DFT results

At the HSE06 hybrid DFT level, N on O's site next to N on O's site in monoclinic HfO2 (P21/c) (remark: N_O–N_O(+6) may not be converged) shows a metastable ε(5+/6+) − E_v of 1.33 eV and a metastable E_c − ε(5+/6+) of 4.35 eV.